Within r2SCAN+rVV10//rev-vdW-DF2, the reaction Ru(PF3)* → Ru* + PF3* on Ru(0001) precovered with 5.9 CO per nm² (1.02 nm² cell) (remark: this method puts whole depositions too far uphill) is found to have a reaction energy E_rxn, non-interacting separate adsorbates of -0.14 eV.